compound & case & functional & remark & result \\
\hline
N2 adsorbed on Si-terminated CoSi2(111) & - & r²SCAN+rVV10//rev-vdW-DF2 & the same calculation in rev-vdW-DF2 missed its lab check & adsorbate binding energy (negative = attractive) -0.10 eV; ΔE$_{form}$ (ref. NH$_{3}$(g) and H$_{2}$(g)) 1.89 eV \\
SiMe3(NMe2) adsorbed on Si(100)-(2×1), with one NH2 and one H on each dimer, and every NH2 on the same side of the row & coverage 0.85 per nm², intact & HSE06-D3//r²SCAN+rVV10 & not checked against measurements & electronic adsorption energy ΔE$_{ads}$, exothermic negative -0.61 eV \\
[Al(NMe2)3]2 adsorbed on α-cristobalite SiO2(101) with 4.9 single silanols per nm² & molecular adsorption, coverage 0.61 nm⁻² & RPBE-D3//r²SCAN+rVV10 & the same calculation in r2SCAN+rVV10 missed its lab check & electronic adsorption energy ΔE$_{ads}$, exothermic negative -1.28 eV \\
AlMe2Cl adsorbed on graphite(0001) & molecular adsorption, coverage 0.77 nm⁻² & r²SCAN+rVV10 & not checked against measurements; counts from the monomer, though the vapour can be largely dimers & electronic adsorption energy ΔE$_{ads}$, exothermic negative -0.56 eV \\